r2SCAN+rVV10 gives the reaction Hf(NMe2)4 → Hf(NMe2)3* + NMe2* (Hf(NMe2)4 = tetrakis(dimethylamido)hafnium) at a full inhibitor layer of (3-aminopropyl)triethoxysilane (bound by APTES → SiC7H18NO2* + C2H5O*; 1.3 per nm²) on bare W(110) (1.48 nm² cell) (remark: an unconfirmed saddle; the reference layer relaxed to a lower form) a Hf–N distance between the reacting atoms in the transition state of 3.29 Å and a N–W distance between the reacting atoms in the transition state of 2.11 Å.
r2SCAN+rVV10 predicts that the reaction Hf(NMe2)4 → Hf(NMe2)3* + NMe2* (Hf(NMe2)4 = tetrakis(dimethylamido)hafnium) at a full inhibitor layer of aniline (bound by aniline → C6H6N* + ½ H2; 3.9 per nm²) on bare Cu(100) (1.01 nm² cell) (remark: an unconfirmed saddle; the inhibitors move aside, over an unknown barrier) has a Hf–N distance between the reacting atoms in the transition state of 3.04 Å and a N–Cu distance between the reacting atoms in the transition state of 2.13 Å.
r2SCAN+rVV10 gives the reaction Hf(NMe2)4 → Hf(NMe2)3* + NMe2* (Hf(NMe2)4 = tetrakis(dimethylamido)hafnium) at a full inhibitor layer of 1,2-ethanedithiol (bound by ethanedithiol → C2H5S2* + ½ H2; 3.2 per nm²), less one molecule per cell, on clean ruthenium (0001) surface (supercell area of 1.57 nm²) (remark: an unconfirmed saddle; the inhibitors move aside, over an unknown barrier) a Hf–N distance between the reacting atoms in the transition state of 3.07 Å, a Hf–Ru distance between the reacting atoms in the transition state of 4.20 Å and a N–Ru distance between the reacting atoms in the transition state of 2.21 Å.